Computed values

crystal & space group & case & method & remark & work function [eV] \\
\hline
Ba$_{2}$IrO$_{4}$ (1 0 0) & I4/mmm & slab thickness = 4.0 Å & HSE03 & doubtful & 2.99 \\
BaRu2O6 & Pbam & (100) surface, 12.0 Å film & PBEsol & - & 4.63 \\